DFT results

| compound | case | method | remark | bond distance of the new C-As bond in the product state [Å] | bond distance of the new Cl-Ga bond in the product state [Å] |
|---|---|---|---|---|---|
| clean (001) surface of GaAs in the β2(2×4) structure | reaction CCl4(g) → CCl3* + Cl* (dissociative adsorption; CCl3 goes to the As atom and Cl to the Ga atom) at a threefold atom at the trench's edge and the dimer atom that it bears (bare Ga and bare As), 2.55 nm² cell | r2SCAN+rVV10 | a carrier lies partly on the slab's underside | 2.01 | 2.17 |